1. an O vacancy holding one H in amorphous In-Sn-Zn oxide (In:Sn:Zn = 4:1:1), Fermi level at the conduction band minimum, against ½O2 and ½H2: DD-PBE0 (remark: a learned potential made the glass; not checked against measurements) formation energy spread (1σ) over sites at charge +1 0.42 eV
2. H_O (one H on an O site) in amorphous In-W-Zn oxide with In:W:Zn = 3:1:2, Fermi level at the conduction-band minimum, relative to ½O₂ and ½H₂: DD-PBE0 (remark: a learned potential made the glass; not checked against measurements; single trapped electrons weren't searched, and may be lower in hybrids; at some sites another trap is over 1 eV lower) formation energy spread (1σ) over sites at charge -1 0.69 eV